First-principles data

LDA gives YScAl2N4 (Cmmm) (remark: doubtful: it includes the strain energy of another functional's geometry) a formation energy of -1.55 eV/atom. LDA gives NbTaN₂ (P6̄m2, hexagonal) (remark: doubtful: it includes the strain energy of another functional's geometry) a formation energy of -1.51 eV/atom.